Simulation summary

Calculations on Li4CaCdSn2 (space group R-3m) (on the lattice of Li4CaCdGe2) with GGA-PBEsol yield a density of states within about 0.2 eV of the Fermi level of 0.192 states/eV per atom.
Calculations on hcp Ta (space group P6₃/mmc) with r²SCAN yield a density of states within about 0.2 eV of the Fermi level of 1.218 states/eV per atom and a mean Fermi velocity of 5.072 10⁵ m/s.
Calculations on LaAl2Ge2 (space group P-3m1) (+1.5% biaxial strain in the (0001) plane, other dimensions held) with GGA-PBE yield a density of states within about 0.2 eV of the Fermi level of 0.363 states/eV per atom, an energy relative to the unstrained cell of 4.462 meV/atom and a mean in-plane stress, positive in tension of 1.986 GPa.
With WC, we obtain for a 2D sheet of SnZrSe₄ (same cell size and shape as TiSnSe₄) a density of states within about 0.2 eV of the Fermi level of 0.187 states/eV per atom.